Computed values

According to r²SCAN, a Si dangling bond (backed by three Si) near the interface of HfSiO4 on Si(001) (0.5 Å into the Si from interface 2, the lower (001) face of Si against HfSiO4, total charge -1, reaction: Si-H + H in a bond of the channel → bare Si + H2) (remark: one path at one site in one model; the bonds that change differ from those named; only H's modes are counted; the same calculation in HSE06 missed its lab check) has a ΔZPE of the forward barrier for H of -0.140 eV, a zero-point energy of the transition state minus that of the reactant state, with deuterium of -0.099 eV, a ZPE(transition state) − ZPE(final state) for hydrogen of -0.098 eV, a ΔE_ZPE,rev (D) of -0.069 eV, a ΔE_ZPE (reaction, H) of -0.042 eV and a zero-point energy contribution to ΔE of reaction, with deuterium of -0.030 eV.
At the r²SCAN level, a threefold-coordinated Si atom with one dangling bond and three O neighbours, near the interface between SiO₂ and Si(001) (3.1 Å into the amorphous SiO2 from interface 1, total charge 0, reaction: Si-F + H2O → Si-OH + HF) (remark: one path at one site in one model; only H's modes are counted; not checked against measurements) shows a ΔZPE of the forward barrier for H of -0.147 eV, a zero-point energy of the transition state minus that of the reactant state, with deuterium of -0.104 eV, a ZPE(transition state) − ZPE(final state) for hydrogen of -0.118 eV, a ΔE_ZPE,rev (D) of -0.083 eV, a ΔE_ZPE (reaction, H) of -0.029 eV and a zero-point energy contribution to ΔE of reaction, with deuterium of -0.021 eV.